Calculated properties

An O atom (bonded to 2 In and 2 Ga; 2.58 Å from the defect) at an O vacancy (charge 0; the missing O was bonded to 1 In and 2 Ga; nearest metals Ga at 1.5 Å, In at 2.1 Å, Ga at 2.1 Å, In at 3.0 Å and In at 3.5 Å) in indium gallium oxide (amorphous, 2 In per 1 Ga) was studied in r2SCAN (remark: such values missed their lab check; a learned potential made the glass), where its quadrupole coupling C_Q of ¹⁷O equals -2.27 MHz and its field-gradient asymmetry η equals 0.19.

Within RPBE+D4, diffusion of the Mo vacancy along the coincidence interface of tetragonal MoSi2(110) with two sheets of graphene (matched at 4:13 surface cells, rotated by 13.9°, graphene strained by 2.1% and 1.8%) (remark: the same calculation in r2SCAN missed its lab check; an idealized interface; its electronic state is unsure; its dispersion energy is unsure) is found to have a segregation energy from the same defect in bulk MoSi2 (negative if bound) of -2.20 eV.

Within PBE0-D3(BJ)/SMD//B3LYP-D4, the wet chemical oxidation of the Si-Si bond in silicon (cluster model Si(SiH$_{3}$)(OH)$_{2}$-SiH$_{3}$) by aqueous HO$_{2}$⁻ (2 further explicit waters, etchant at 1 mol/L, multistep oxidation) (remark: this method missed its lab check) is found to have a Gibbs energy barrier at 25 °C (largest rise from the reactants or any minimum reached first) of 29.2 kJ/mol and a log10 of the Eyring rate per bond in s⁻¹ (25 °C, 1 mol/L of etchant) of 7.7.

Within PBEsol on rescaled r2SCAN geometries, an excess sulfur atom in a-Ta$_{2}$N (in one cell, at the highest saddle of the easiest endless path, with nearby atoms Ta 2.35, Ta 2.40, Ta 2.41, Ta 2.44, Ta 2.60, N 2.68, Ta 2.68 Å away, without zero-point energy) (remark: not checked against measurements; an unconverged hop may be higher; for H in metallic glasses such barriers are mostly above the measured ones; a learned potential made the glass) is found to have an activation energy of permeation (per atom, from triplet S2 gas) of 0.67 eV.

Within HSE06, N at the O position next to interstitial H in hexagonal lanthanum sesquioxide [P$\bar{3}$m1] (charge +1, spin 1/2, on the O site with 6 La at a mean 2.73 Å, about C1 symmetry, nucleus: H with 1 N at 1.03 Å and 3 La at 2.47 to 2.52 Å, part of the defect, 1.03 Å from the atom with the most spin) (remark: this charge is never the stable one) is found to have a principal ¹H hyperfine value (smallest in size) of 3.90 MHz, a principal ¹H hyperfine value (middle in size) of -51.1 MHz and a principal ¹H hyperfine value (largest in size) of -96.3 MHz.

A P substitutional next to a Sb substitutional in diamond-cubic germanium (in its lowest form at each charge) was studied in r2SCAN (remark: the pair may not be bound), where its relaxation volume (charge +2, Fermi level at the valence band top) equals 11.8 Å³, its relaxation volume (charge +2, Fermi level at the conduction band bottom) equals 26.7 Å³, its slope of the formation energy with tensile biaxial strain in the (001) plane (charge +2, Fermi level at the valence band top) equals -69 meV/% and its slope of the formation energy with tensile strain under uniaxial stress along [110] (charge +2, Fermi level at the valence band top) equals -34 meV/%.

Within harmonic transition-state theory on RPBE//rev-vdW-DF2, the Langmuir–Hinshelwood step Ru(acac)3* + H* → Ru(acac)2* + Hacac* over Ru(10$\bar{1}$5) (Hacac: acetylacetone (enol), acac: acetylacetonate) (remark: the path may rise further; the barrier may be far too high, as the path may not begin at the reactant's lowest pose; only an estimate, as no saddle converged) is found to have a log10 of the forward rate constant in s⁻¹ (200 °C, per site at unit coverages) of 7.1, a log10 of the forward rate constant in s⁻¹ (300 °C, per site at unit coverages) of 8.0, a log10 of the forward rate constant in s⁻¹ (400 °C, per site at unit coverages) of 8.6 and a log10 of the backward rate constant in s⁻¹ (300 °C, per site at unit coverages) of -1.0.

Within PBEsol on r2SCAN geometries, vacancy-mediated migration of Ag in trimolybdenum silicide (Mo$_{3}$Si) [Pm$\bar{3}$n] (on Mo's site, paired with a vacancy of Mo, rich limits set by the pure elements or spontaneous vacancies, ignoring other compounds) (remark: the same calculation in r2SCAN missed its lab check; an upper bound; diffusion in real samples may be far faster) is found to have an activation energy of diffusion with equilibrium vacancies (Mo-rich) of 4.22 eV and an activation energy of diffusion with equilibrium vacancies (Si-rich) of 3.72 eV.

An O atom (bonded to 3 In and 1 Ga at 1.85 to 2.26 Å) in indium gallium oxide (amorphous, 3 In per 1 Ga) (defect-free, quenched sample 8) was studied in r2SCAN (remark: such values missed their lab check; a learned potential made the glass), where its quadrupole coupling C_Q of ¹⁷O equals -2.98 MHz and its field-gradient asymmetry η equals 0.47.

Within r2SCAN ΔSCF, a Ga atom (with a share of the trapped electrons; neighbours O at 1.87, 1.91 and 1.91 Å; nearest metal In at 2.63 Å; 4.28 Å from the defect) at interstitial H (charge -1; as a hydroxyl; nearest metals Ga at 2.4 Å, In at 2.6 Å, Ga at 2.6 Å, Ga at 2.9 Å and In at 3.2 Å) in indium gallium oxide (amorphous, 1 In per 5 Ga) (remark: not checked against measurements; a learned potential made the glass; metals trap two of the electrons, and in HSE06 such forms are almost never as stable as charge +1; includes a lasting rearrangement of the glass; without the cell's charged background, about 0.2 eV higher per unit of positive charge) is found to have a core-level Ga 2p binding-energy shift (relative to its element's mean in the defect-free film) of -0.54 eV.

an interstitial O2 molecule in amorphous In-Zn oxide (In:Zn = 1:5) (at a site beside a void where it rests at charge 0 as a triplet O2 molecule, with O bonded to Zn at 2.33 Å, Zn at 2.38 Å, Zn at 2.41 Å, and O bonded to Zn at 2.23 Å, Zn at 2.45 Å) was studied in HSE06 (relaxed in HSE06) (remark: a learned potential made the glass; not checked against measurements, and a related check on crystals missed; one site in one model), where its transition level below conduction band (-1/-2) equals 0.20 eV.

Mg at the Ga position next to Mn at the Ga position in hexagonal gallium mononitride (charge -1, Cs symmetry) was studied in RPBE at r2SCAN's lattice, where its mean distance from Mg to 4 N neighbours (for the defect's Mg) equals 2.038 Å.

Within PBEsol, the band of the O-H stretch of weakly hydrogen-bonded OH bonded to Ga and W (one mode per cell) at the reacting site before the step O-WF5* + H2O → O-WF4(OH)* + HF (earlier: WF6 binds at O-H and loses F as HF) on amorphous InGaZnO4 with 6.9 OH per nm² (1.2 nm² cell) (remark: such values missed their lab check in r2SCAN+rVV10; one small patch, and a learned potential made the glass) is found to have a harmonic wavenumber of 3516 cm-1.

Within HSE06 ΔSCF on r2SCAN+rVV10 geometries, a C atom (in C2H6NZr; bonded to 3 H and N; one of 2 alike) of the adsorbed product of the step O-H* + (O)2Zr(NMe2)2* → (O)3Zr(NMe2)* + HNMe2 (earlier: Zr(NMe2)4 binds at O-H and loses NMe2 as HNMe2, then the grafted group loses NMe2 as HNMe2 to another O-H) on amorphous SiO$_{2}$ surface with OH at an areal density of 4.1 nm⁻² (coverage 0.69 per nm²) (remark: its lab check passed, but had no case like this; one small patch, and a learned potential made the glass; the surface is metastable, as it has a lower form; the product may have lower forms) is found to have a core-level C 1s binding energy (from the vacuum level of the adsorbate-free surface, calibrated to one measured line) of 291.49 eV.

an intact Ge–O bond near the interface between GeO$_{2}$ and Ge(001) (1.4 Å into the amorphous GeO2 from interface 1, total charge 0, reaction: among the atoms of Ge-O + H2O, a step that breaks Ge-O and O-H and forms Ge-O and O-H) was studied in HISS (remark: one path at one site in one model; a more direct path may be much lower; more than one step, with one saddle converged; not checked against measurements), where its forward barrier equals 0.70 eV and its reverse barrier equals 0.43 eV.

gaseous SiH(OMe) (name: hydrido(methoxo)silicon) was studied in binary-encounter-Bethe (BEB) theory on G0W0 levels//ωB97X-D3(BJ) (remark: not checked against measurements), where its total electron-impact ionization cross section at 10 eV equals 0.211 Å², its total electron-impact ionization cross section at 12 eV equals 0.698 Å², its total electron-impact ionization cross section at 15 eV equals 1.73 Å², its total electron-impact ionization cross section at 20 eV equals 3.65 Å², its total electron-impact ionization cross section at 30 eV equals 6.33 Å² and its total electron-impact ionization cross section at 50 eV equals 8.33 Å².